compound; space group; case; method; remark; result
NbMo; Fd-3m; (111) surface, 11.1 Å film; optPBE-vdW; doubtful; density of electronic states g(E) within roughly 0.2 eV on either side of the Fermi level 0.857 states/eV per atom
GaZn₂CuY₄; R3̄m; -; r2SCAN meta-GGA; -; density of electronic states g(E) within roughly 0.2 eV on either side of the Fermi level 0.775 states/eV per atom
ZnAgMgSr; R3m; -; DFT (PBEsol); -; "density of electronic states g(E) within roughly 0.2 eV on either side of the Fermi level 0.542 states/eV per atom; avg. Fermi velocity vF 6.395 10⁵ m/s; G_Hill 17.72 GPa; aggregate Young's modulus Y (VRH) 45.72 GPa; single-crystal elastic constant C11 83.32 GPa; single-crystal elastic constant C12 35.99 GPa"
Ag₃Au₄La₂; -; (001) thin film, about 7 Å thick, orientation given in the ordered crystal's axes, with platinum in place of the outermost gold; r2SCAN meta-GGA; doubtful; density of electronic states g(E) within roughly 0.2 eV on either side of the Fermi level 0.448 states/eV per atom
AlYMg; P6₃/mmc; -; SOGGA; -; density of electronic states g(E) within roughly 0.2 eV on either side of the Fermi level 0.331 states/eV per atom
Pd4Cu3Al2; P-3m1; (11-20) surface, 8.4 Å film; HSE06 hybrid DFT; doubtful; density of electronic states g(E) within roughly 0.2 eV on either side of the Fermi level 0.259 states/eV per atom
MgLaPd2Al; P4/nmm; (100) surface, 8.5 Å film; r2SCAN meta-GGA; -; density of electronic states g(E) within roughly 0.2 eV on either side of the Fermi level 0.599 states/eV per atom
α-hafnium; -; -; rSCAN; -; density of electronic states g(E) within roughly 0.2 eV on either side of the Fermi level 0.675 states/eV per atom
Al₂InPd₈(100); C2/m; film thickness 19.3 Å; HSE12; -; density of electronic states g(E) within roughly 0.2 eV on either side of the Fermi level 0.277 states/eV per atom
Hf2ZrS4Te2; C2/m; -; rev-vdW-DF2; -; density of electronic states g(E) within roughly 0.2 eV on either side of the Fermi level 0.106 states/eV per atom
Zn₃YCa₂; P4/mmm; -; r2SCAN meta-GGA; -; density of electronic states g(E) within roughly 0.2 eV on either side of the Fermi level 0.618 states/eV per atom
Pt₂MoSi₂Ge(110); Pmc2₁; film thickness 9.8 Å; DFT (PBEsol); -; density of electronic states g(E) within roughly 0.2 eV on either side of the Fermi level 0.387 states/eV per atom